Calculated properties

CoZrB glass (atomic ratio Co:Zr:B = 87:7:6) was studied in r2SCAN (remark: a learned potential made the glass; some cells are partly ordered), where its specific heat capacity in the harmonic approximation at 500 K equals 0.413 kJ/(kg K) and its specific heat capacity in the harmonic approximation at 600 K equals 0.417 kJ/(kg K).
Within r2SCAN+rVV10, Ge3Te4Se3 glass (remark: a learned potential made the glass) is found to have a specific heat capacity in the harmonic approximation at 500 K of 0.254 kJ/(kg K) and a specific heat capacity in the harmonic approximation at 600 K of 0.256 kJ/(kg K).
Within r2SCAN+rVV10, Y14.7Zr13.6Hf7.5O64.2 glass (remark: a learned potential made the glass) is found to have a specific heat capacity in the harmonic approximation at 100 K of 0.163 kJ/(kg K), a specific heat capacity in the harmonic approximation at 150 K of 0.249 kJ/(kg K), a specific heat capacity in the harmonic approximation at 200 K of 0.315 kJ/(kg K), a specific heat capacity in the harmonic approximation at 250 K of 0.362 kJ/(kg K), a specific heat capacity in the harmonic approximation at room temperature of 0.395 kJ/(kg K) and a specific heat capacity in the harmonic approximation at 400 K of 0.436 kJ/(kg K).
Within r2SCAN+rVV10, amorphous Si88H12 at 2.258 g/cm³ (remark: a learned potential made the glass) is found to have a specific heat capacity in the harmonic approximation at 500 K of 0.880 kJ/(kg K) and a specific heat capacity in the harmonic approximation at 600 K of 0.908 kJ/(kg K).
Within r2SCAN, amorphous Fe69Ga19P12 (remark: a learned potential made the glass; some cells are partly ordered) is found to have a specific heat capacity in the harmonic approximation at 100 K of 0.247 kJ/(kg K), a specific heat capacity in the harmonic approximation at 150 K of 0.330 kJ/(kg K), a specific heat capacity in the harmonic approximation at 200 K of 0.374 kJ/(kg K), a specific heat capacity in the harmonic approximation at 250 K of 0.398 kJ/(kg K), a specific heat capacity in the harmonic approximation at room temperature of 0.413 kJ/(kg K) and a specific heat capacity in the harmonic approximation at 400 K of 0.428 kJ/(kg K).
Within r2SCAN+rVV10, Pb14La5.4Te19.5O61.1 glass (remark: a learned potential made the glass) is found to have a specific heat capacity in the harmonic approximation at 500 K of 0.323 kJ/(kg K) and a specific heat capacity in the harmonic approximation at 600 K of 0.330 kJ/(kg K).
Within r2SCAN+rVV10, AsSbSe glass (atomic ratio As:Sb:Se = 24:7:69) (remark: a learned potential made the glass) is found to have a specific heat capacity in the harmonic approximation at 100 K of 0.222 kJ/(kg K), a specific heat capacity in the harmonic approximation at 150 K of 0.261 kJ/(kg K), a specific heat capacity in the harmonic approximation at 200 K of 0.279 kJ/(kg K), a specific heat capacity in the harmonic approximation at 250 K of 0.289 kJ/(kg K), a specific heat capacity in the harmonic approximation at room temperature of 0.294 kJ/(kg K) and a specific heat capacity in the harmonic approximation at 400 K of 0.300 kJ/(kg K).
Within r2SCAN+rVV10, amorphous Al75La18Hf7 oxide (remark: a learned potential made the glass) is found to have a specific heat capacity in the harmonic approximation at 100 K of 0.182 kJ/(kg K), a specific heat capacity in the harmonic approximation at 150 K of 0.294 kJ/(kg K), a specific heat capacity in the harmonic approximation at 200 K of 0.390 kJ/(kg K), a specific heat capacity in the harmonic approximation at 250 K of 0.468 kJ/(kg K), a specific heat capacity in the harmonic approximation at room temperature of 0.527 kJ/(kg K) and a specific heat capacity in the harmonic approximation at 400 K of 0.608 kJ/(kg K).
Within r2SCAN+rVV10, amorphous Sb45Ge19S36 (remark: a learned potential made the glass) is found to have a specific heat capacity in the harmonic approximation at 100 K of 0.207 kJ/(kg K), a specific heat capacity in the harmonic approximation at 150 K of 0.249 kJ/(kg K), a specific heat capacity in the harmonic approximation at 200 K of 0.272 kJ/(kg K), a specific heat capacity in the harmonic approximation at 250 K of 0.284 kJ/(kg K), a specific heat capacity in the harmonic approximation at room temperature of 0.292 kJ/(kg K) and a specific heat capacity in the harmonic approximation at 400 K of 0.300 kJ/(kg K).
Within r2SCAN, WNbB glass (atomic ratio W:Nb:B = 57:12:31) (remark: a learned potential made the glass) is found to have a specific heat capacity in the harmonic approximation at 500 K of 0.194 kJ/(kg K) and a specific heat capacity in the harmonic approximation at 600 K of 0.198 kJ/(kg K).
Within r2SCAN+rVV10, a-Al0.7Si0.3O1.1N0.367 (remark: a learned potential made the glass) is found to have a specific heat capacity in the harmonic approximation at 500 K of 0.997 kJ/(kg K) and a specific heat capacity in the harmonic approximation at 600 K of 1.06 kJ/(kg K).
Within r2SCAN+rVV10, amorphous Zn48Ge30Ga12W10 oxide (remark: a learned potential made the glass) is found to have a specific heat capacity in the harmonic approximation at 500 K of 0.539 kJ/(kg K) and a specific heat capacity in the harmonic approximation at 600 K of 0.558 kJ/(kg K).
Within r2SCAN+rVV10, Zr27.1Al13.3O30.4N29.2 glass (remark: a learned potential made the glass) is found to have a specific heat capacity in the harmonic approximation at 500 K of 0.585 kJ/(kg K) and a specific heat capacity in the harmonic approximation at 600 K of 0.608 kJ/(kg K).
Si14.5Al11.2Hf10.5O57.4N6.4 glass was studied in r2SCAN+rVV10 (remark: a learned potential made the glass), where its specific heat capacity in the harmonic approximation at 500 K equals 0.574 kJ/(kg K) and its specific heat capacity in the harmonic approximation at 600 K equals 0.605 kJ/(kg K).
Within r2SCAN+rVV10, Si21.2Ge10.2P1.7O66.9 glass (remark: a learned potential made the glass; the cells have voids) is found to have a specific heat capacity in the harmonic approximation at 500 K of 0.812 kJ/(kg K) and a specific heat capacity in the harmonic approximation at 600 K of 0.862 kJ/(kg K).
Within r2SCAN+rVV10, Sn26.7Zn9.9O63.4 glass (remark: a learned potential made the glass) is found to have a specific heat capacity in the harmonic approximation at 100 K of 0.169 kJ/(kg K), a specific heat capacity in the harmonic approximation at 150 K of 0.250 kJ/(kg K), a specific heat capacity in the harmonic approximation at 200 K of 0.312 kJ/(kg K), a specific heat capacity in the harmonic approximation at 250 K of 0.359 kJ/(kg K), a specific heat capacity in the harmonic approximation at room temperature of 0.394 kJ/(kg K) and a specific heat capacity in the harmonic approximation at 400 K of 0.438 kJ/(kg K).
Within r2SCAN+rVV10, amorphous Si77Zn23 oxide (remark: a learned potential made the glass; the cells have voids) is found to have a specific heat capacity in the harmonic approximation at 100 K of 0.263 kJ/(kg K), a specific heat capacity in the harmonic approximation at 150 K of 0.394 kJ/(kg K), a specific heat capacity in the harmonic approximation at 200 K of 0.501 kJ/(kg K), a specific heat capacity in the harmonic approximation at 250 K of 0.590 kJ/(kg K), a specific heat capacity in the harmonic approximation at room temperature of 0.664 kJ/(kg K) and a specific heat capacity in the harmonic approximation at 400 K of 0.776 kJ/(kg K).
Within r2SCAN+rVV10, Hf28.6Ba7.1O64.3 glass (remark: a learned potential made the glass) is found to have a specific heat capacity in the harmonic approximation at 500 K of 0.317 kJ/(kg K) and a specific heat capacity in the harmonic approximation at 600 K of 0.326 kJ/(kg K).
Within r2SCAN+rVV10, Si18.2Al10.5B7.6O63.6 glass (remark: a learned potential made the glass) is found to have a specific heat capacity in the harmonic approximation at 500 K of 1.02 kJ/(kg K) and a specific heat capacity in the harmonic approximation at 600 K of 1.09 kJ/(kg K).
TiMoPd glass (atomic ratio Ti:Mo:Pd = 59:27:14) was studied in r2SCAN (remark: a learned potential made the glass), where its specific heat capacity in the harmonic approximation at 100 K equals 0.224 kJ/(kg K), its specific heat capacity in the harmonic approximation at 150 K equals 0.286 kJ/(kg K), its specific heat capacity in the harmonic approximation at 200 K equals 0.315 kJ/(kg K), its specific heat capacity in the harmonic approximation at 250 K equals 0.330 kJ/(kg K), its specific heat capacity in the harmonic approximation at room temperature equals 0.339 kJ/(kg K) and its specific heat capacity in the harmonic approximation at 400 K equals 0.349 kJ/(kg K).
amorphous As24Se39Te37 was studied in r2SCAN+rVV10 (remark: a learned potential made the glass), where its specific heat capacity in the harmonic approximation at 500 K equals 0.256 kJ/(kg K) and its specific heat capacity in the harmonic approximation at 600 K equals 0.257 kJ/(kg K).
Si23.7K12.9Na6.5O57 glass was studied in r2SCAN+rVV10 (remark: a learned potential made the glass), where its specific heat capacity in the harmonic approximation at 100 K equals 0.355 kJ/(kg K), its specific heat capacity in the harmonic approximation at 150 K equals 0.497 kJ/(kg K), its specific heat capacity in the harmonic approximation at 200 K equals 0.605 kJ/(kg K), its specific heat capacity in the harmonic approximation at 250 K equals 0.691 kJ/(kg K), its specific heat capacity in the harmonic approximation at room temperature equals 0.760 kJ/(kg K) and its specific heat capacity in the harmonic approximation at 400 K equals 0.864 kJ/(kg K).
Within r2SCAN+rVV10, GeSbS glass (atomic ratio Ge:Sb:S = 17:33:50) (remark: a learned potential made the glass) is found to have a specific heat capacity in the harmonic approximation at 100 K of 0.224 kJ/(kg K), a specific heat capacity in the harmonic approximation at 150 K of 0.278 kJ/(kg K), a specific heat capacity in the harmonic approximation at 200 K of 0.308 kJ/(kg K), a specific heat capacity in the harmonic approximation at 250 K of 0.325 kJ/(kg K), a specific heat capacity in the harmonic approximation at room temperature of 0.336 kJ/(kg K) and a specific heat capacity in the harmonic approximation at 400 K of 0.347 kJ/(kg K).
GeAsSe glass (atomic ratio Ge:As:Se = 6:19:75) was studied in r2SCAN+rVV10 (remark: a learned potential made the glass), where its specific heat capacity in the harmonic approximation at 100 K equals 0.225 kJ/(kg K), its specific heat capacity in the harmonic approximation at 150 K equals 0.267 kJ/(kg K), its specific heat capacity in the harmonic approximation at 200 K equals 0.287 kJ/(kg K), its specific heat capacity in the harmonic approximation at 250 K equals 0.298 kJ/(kg K), its specific heat capacity in the harmonic approximation at room temperature equals 0.304 kJ/(kg K) and its specific heat capacity in the harmonic approximation at 400 K equals 0.311 kJ/(kg K).